DFT results

## diamond cubic Si, selenium-vacancy complex, charge -1, spin 1/2, about Cs symmetry, nucleus: Si with 4 Si at 2.36 to 2.38 Å, 6.22 Å from the atom with the most spin, mean of 2 alike
PBEsol on HSE06 geometries results
remark: not a gapped ground state in this method; sensitive to the k-mesh
atomic spin population (Voronoi partitioning): 0.010 electrons